A neutral vacant fluorine site (Va_F) (site 1 of 6) in a sheet of Bi2F12Zn (supercell size: 30 atoms, reference: pure elements) was studied in HSE06 (remark: doubtful: it includes the strain energy of another functional's geometry), where its E_form equals 2.03 eV.
A neutral vacant chromium site (Va_Cr) in 2H-chromium disulfide in P6_3/mmc, hexagonal (Cr-rich limit, 24-atom supercell) was studied in TPSS (remark: doubtful: it includes the strain energy of another functional's geometry), where its E_form equals 5.03 eV.
A neutral vacant phosphorus site (Va_P) (5-fold site) in Ca2Ir4P3Zn in P-4m2, tetragonal (supercell size: 30 atoms, reference: pure elements) was studied in HSE06 (remark: doubtful: it includes the strain energy of another functional's geometry), where its E_form equals 2.81 eV.
Within HSE06, a neutral O interstitial in CaSn2Sb in P4/mmm (32-atom cell, from the pure elements) (remark: doubtful: it includes the strain energy of another functional's geometry) is found to have an E_form of -1.90 eV.
Within vdW-DF-cx, a neutral vacant osmium site (Va_Os) in cubic Laves phase Os2Th (Os-rich limit, 24-atom supercell) (remark: doubtful: it includes the strain energy of another functional's geometry) is found to have an E_form of 2.22 eV.
Within r2SCAN, a neutral iron antisite on the manganese site (Fe_Mn) (next to 2 Cr, 4 Fe and 6 Mn) in CrFe2Mn5 in I4/mmm, tetragonal (supercell size: 32 atoms, reference: pure elements) (remark: doubtful: the cell may not be fully relaxed) is found to have an E_form of -0.33 eV.
A neutral molybdenum antisite on the niobium site (Mo_Nb) in Mo5NbTi2 in I4/mmm, tetragonal (supercell size: 32 atoms, reference: pure elements) was studied in r²SCAN+D3(BJ)-ATM, where its E_form equals -0.09 eV.
Within PBEsol, a neutral vacant germanium site (Va_Ge) (site 3 of 3) in orthorhombic strontium digermanide (Ge-rich limit, 24-atom supercell) is found to have an E_form of 1.32 eV.
Within PET-MAD-S 1.6 (machine-learned potential), a neutral tin antisite on the germanium site (Sn_Ge) (next to 1 Se and 5 Te) in Ge4SeSn2Te5 in Pm, monoclinic (supercell size: 24 atoms, reference: pure elements) is found to have an E_form of -0.41 eV.
Within HSE06, a neutral vacant bromine site (Va_Br) in Br6Cs2FeNa in I4/mmm, tetragonal (supercell size: 30 atoms, reference: pure elements) (remark: not the ground state; doubtful: it includes the strain energy of another functional's geometry) is found to have an E_form of 1.05 eV.
Within HSE06, a neutral Ru vacancy in RuPt in P4/nmm (36-atom cell, Ru-rich) (remark: doubtful: it includes the strain energy of another functional's geometry) is found to have an E_form of 2.60 eV.
A neutral silicon antisite on the niobium site (Si_Nb) in Nb2RuSi2 in C2/m, monoclinic (supercell size: 30 atoms, reference: pure elements) was studied in HSE06 (remark: doubtful: it includes the strain energy of another functional's geometry), where its E_form equals 2.15 eV.
A neutral vacant tantalum site (Va_Ta) in MoS4Ta in P1, triclinic (supercell size: 36 atoms, reference: pure elements) was studied in r2SCAN (remark: doubtful: it includes the strain energy of another functional's geometry), where its E_form equals 7.24 eV.
A neutral vacant niobium site (Va_Nb) in NbSnTiZn in Pmmm, orthorhombic (supercell size: 32 atoms, reference: pure elements) was studied in HSE06 (remark: doubtful: it includes the strain energy of another functional's geometry), where its E_form equals 1.02 eV.
A neutral S vacancy (site 7 of 9) in Ta2W3S9Se in R3m (45-atom cell, from the pure elements) was studied in HSE06 (remark: doubtful: it includes the strain energy of another functional's geometry), where its E_form equals 2.60 eV.
Within PBEsol, a neutral selenium antisite on the tellurium site (Se_Te) (site 1 of 3) in ordered Sn0.25Ge0.75Se0.25Te0.75 in Pm, monoclinic (supercell size: 32 atoms, reference: pure elements) is found to have an E_form of -0.15 eV.
A neutral gallium antisite on the arsenic site (Ga_As) (site 5 of 7) in ordered Ga0.875Al0.125As0.875Sb0.125 in R3m, rhombohedral (supercell size: 48 atoms, reference: pure elements) was studied in r2SCAN, where its E_form equals 2.23 eV.
Within MACE-MPA-0 (machine-learned potential), a neutral titanium antisite on the silicon site (Ti_Si) (next to 6 Mo) in C2MoSiTi2 in P-6m2, hexagonal (supercell size: 48 atoms, reference: pure elements) is found to have an E_form of 0.27 eV.
A neutral vacant silicon site (Va_Si) (site 3 of 6) in Si6Sn in C2/m, monoclinic (Sn-rich limit, 42-atom supercell) was studied in SCAN (remark: doubtful: it includes the strain energy of another functional's geometry), where its E_form equals 2.37 eV.
A neutral vacant bismuth site (Va_Bi) (5-fold site) in Bi3GaHf2 in P-4m2, tetragonal (supercell size: 24 atoms, reference: pure elements) was studied in r2SCAN, where its E_form equals 2.35 eV.
A neutral native nitrogen interstitial (N_i) in Hf2N6YZr3 in P-1, triclinic (supercell size: 36 atoms, reference: pure elements) was studied in SCAN+rVV10 (remark: doubtful: it includes the strain energy of another functional's geometry), where its E_form equals 2.15 eV.
Within HSE06, a neutral gallium antisite on the antimony site (Ga_Sb) (next to 4 In) in As3Ga2In4Sb3 in Pm, monoclinic (supercell size: 24 atoms, reference: pure elements) (remark: doubtful: it includes the strain energy of another functional's geometry) is found to have an E_form of 1.30 eV.
A neutral C-on-Si antisite (site 6 of 10) in GeSi13C2 in Cm (32-atom cell, from the pure elements) was studied in MACE-MPA-0 (machine-learned potential), where its E_form equals 1.05 eV.
A neutral vacant oxygen site (Va_O) in BaLaNO in Pmc2_1, orthorhombic (supercell size: 32 atoms, reference: pure elements) was studied in HSE06, where its E_form equals 5.64 eV.